Computed values

LC-ωPBE-D3(BJ)/SMD//B3LYP-D4 gives the aqueous reaction CH3COOH + Al(OH)2(NHAl(OH)2(H2O))(H2O) → Al(OH)2(OC(O)(CH3))(H2O) + Al(OH)2(NH2)(H2O) (undissociated molecules at 1 mol/L in pure water, no explicit solvent) (remark: checked against only a few measurements) a G(products) − G(reactants) at 25 °C of -40.6 kJ/mol.

DLPNO-CCSD(T)/CBS//B3LYP-D4 plus ωB97M-V/SMD solvation gives the aqueous reaction SiF3(CH3) + HF → CH4 + SiF4 (undissociated molecules at 1 mol/L in pure water, no explicit solvent) (remark: checked against only a few measurements; the continuum hydrates HF too weakly) a G(products) − G(reactants) at 25 °C of -99.3 kJ/mol.

r²SCAN-D4/SMD//B3LYP-D4 predicts that the aqueous reaction Si(OH)(CH3)3 + HF → SiF(CH3)3 + H2O (undissociated molecules at 1 mol/L in pure water, no explicit solvent) (remark: checked against only a few measurements; the continuum hydrates HF too weakly) has a G(products) − G(reactants) at 25 °C of -46.2 kJ/mol.

DLPNO-CCSD(T)/CBS//B3LYP-D4 plus ωB97M-V/SMD solvation predicts that the aqueous reaction H2O + GeH2F(SiH3) → H2 + GeHF(OH)(SiH3) (undissociated molecules at 1 mol/L in pure water, no explicit solvent) (remark: checked against only a few measurements) has a G(products) − G(reactants) at 25 °C of -17.6 kJ/mol.

ωB97M-V/SMD//B3LYP-D4 gives the reaction H2O + [SiH2(OH)(BH3)]⁻ → SiH2(OH)2 + [BH4]⁻ in aqueous solution (undissociated solutes at 1 mol L⁻¹ in pure water, no explicit solvent molecules) (remark: checked against only a few measurements) a G(products) − G(reactants) at 25 °C of -101.6 kJ/mol and an electronic energy of reaction of -90.1 kJ/mol.

PBE0-D3(BJ)/SMD//B3LYP-D4 predicts that the reaction H2O2 + Hf(OH)3(OAl(OH)2(H2O)) → Hf(OH)3(OOH) + Al(OH)3(H2O) in aqueous solution (undissociated solutes at 1 mol L⁻¹ in pure water, no explicit solvent molecules) (remark: checked against only a few measurements) has a G(products) − G(reactants) at 25 °C of 17.6 kJ/mol.

LC-ωPBE-D3(BJ)/SMD//B3LYP-D4 predicts that the aqueous reaction H3PO4 + [Si(OH)3(OIn(OH)3)]⁻ → [P(O)(OH)2(OIn(OH)3)]⁻ + Si(OH)4 (undissociated solutes at 1 mol L⁻¹ in pure water, no explicit solvent molecules) (remark: checked against only a few measurements) has a G(products) − G(reactants) at 25 °C of -45.3 kJ/mol.

ωB97M-V/C-PCM//B3LYP-D4 predicts that the reaction HCl + Zr(OH)3(OHf(OH)3) → HfCl(OH)3 + Zr(OH)4 in aqueous solution (undissociated solutes at 1 mol L⁻¹ in pure water, no explicit solvent molecules) (remark: checked against only a few measurements) has a G(products) − G(reactants) at 25 °C of -41.7 kJ/mol.